First-principles data

YSc<sub>2</sub>InN (#123)
functional: PET-MAD-S 1.6 (machine-learned potential)
remark: without LO-TO splitting
maximum zone-center phonon frequency (no LO-TO splitting): 431 cm^-1

Zr<sub>4</sub>B<sub>2</sub>TeSe (#187)
functional: PBEsol
remark: without LO-TO splitting
maximum zone-center phonon frequency (no LO-TO splitting): 527 cm^-1

GaAl3SeTe5 (Pm)
functional: r²SCAN+rVV10
remark: without LO-TO splitting
maximum zone-center phonon frequency (no LO-TO splitting): 421 cm^-1

VZn<sub>2</sub> (#191)
functional: PBEsol
remark: not the ground state; doubtful; without LO-TO splitting
maximum zone-center phonon frequency (no LO-TO splitting): 274 cm^-1